PBEsol gives MgSc<sub>3</sub>Fe<sub>2</sub> intermetallic (No. 123) (remark: without LO-TO splitting) an ω<sub>max</sub>(Γ) of 299 cm^-1.
MACE-MPA-0 (machine-learned potential) predicts that V<sub>7</sub>Sn intermetallic (No. 139) (remark: without LO-TO splitting) has an ω<sub>max</sub>(Γ) of 257 cm^-1.
SevenNet-l3i5 (machine-learned potential) predicts that SrYCuS3 (P21/m) (remark: without LO-TO splitting) has an ω<sub>max</sub>(Γ) of 293 cm^-1.
PBEsol predicts that cadmium mercury zinc selenide (CdHgZn<sub>3</sub>Se<sub>5</sub>) (No. 44) (remark: without LO-TO splitting) has an ω<sub>max</sub>(Γ) of 227 cm^-1.
r2SCAN gives WCrFeAl intermetallic (No. 216) (remark: without LO-TO splitting) an ω<sub>max</sub>(Γ) of 359 cm^-1.
PBEsol predicts that calcium copper arsenide (CaCu<sub>8</sub>As<sub>4</sub>) (No. 87) (remark: without LO-TO splitting) has an ω<sub>max</sub>(Γ) of 251 cm^-1.
EAM (force field) gives Co<sub>2</sub>Pt<sub>2</sub>Ni<sub>5</sub> intermetallic (No. 12) (remark: without LO-TO splitting) an ω<sub>max</sub>(Γ) of 283 cm^-1.
SevenNet-l3i5 (machine-learned potential) gives SrAu2Ag2 (I4/mmm) (remark: without LO-TO splitting) an ω<sub>max</sub>(Γ) of 127 cm^-1.